First-principles data

compound & symmetry & case & functional & bulk elastic modulus [GPa] \\
\hline
Cu1 Ru1 Ti1 W1 & No. 99 & - & PBEsol & 226 \\
Al2PSb & P-4m2 & -1% uniaxial strain along [100] & PBEsol & 69 \\